Calculated properties

According to DFT-r2SCAN, a C_i center in HfN (space group Fm-3m) (non-ground-state site, C occupying an N site and displacing its N, CN 1 (N), host N off lattice sites, d = 0.01 Å to nearest ideal N site) has a ħω_min of the three C normal modes (frozen host) of 66 meV, a second-lowest of the three local vibrational mode energies of C (host atoms fixed) of 66 meV and a highest vibrational mode energy ħω of C (host atoms fixed) of 95 meV.